We ran RPBE//rev-vdW-DF2 on an adlayer of CHC on the Si termination of NiSi2(111) (1.15 nm² cell) (remark: not checked against measurements; the surface itself rearranges; at best metastable in rev-vdW-DF2; may be far too high, as forms that rebuild the surface were set aside) and found that its integral formation energy per adsorbate at 13.9 nm⁻², CH4(g)/H2(g) references is 4.62 eV.
When a layer of adsorbed NH2 on Si/Ti-terminated C54-phase TiSi2(131) (lattice parameters a < b < c) (1.11 nm² cell) is calculated with rev-vdW-DF2 (remark: not checked against measurements; the surface itself rearranges), the integral formation energy per adsorbate at 11.8 nm⁻², NH3(g)/H2(g) references is -0.49 eV.